Crystal & Space group & Theory & Result \\
\hline
hexagonal Ti$_2$Mn$_3$Al & P6$_3$/mmc, #194 & PBEsol with the coupling to phonons & Sommerfeld coefficient γ 14.70 mJ/(mol K²) \\
triclinic Y$_2$BiNiO$_6$ & P1, #1 & r²SCAN+U+rVV10 & formation energy -2.54 eV per atom \\